First-principles data

bilayer of SnSSe (S-Sn-Se from the bottom) on SnSSe (Se-Sn-S from the bottom) midway between AcB CbA and AcB AcB stacking, sites lettered from the bottom, anions in capitals | LDA (remark: not checked against measurements) | energy above the AcB CbA stacking 3.67 meV per unit cell | interlayer spacing d (between the facing atomic planes) 2.903 angstrom